Task: estimate the HSE06 result for a Ge–vacancy defect pair (Ge_{Ga}–V_{Ga}) in hexagonal GaN (charge 0, spin 1, about C1 symmetry, nucleus: Ga with 4 N at 1.93 to 1.96 Å, 3.33 Å from the atom with the most spin) (remark: the isotropic part lacks core polarization).
Answer: isotropic hyperfine parameter a(⁶⁹Ga) -49.4 MHz and Ga-69 dipolar hyperfine constant A_dip (A∥ = A_iso + 2A_dip) 0.59 MHz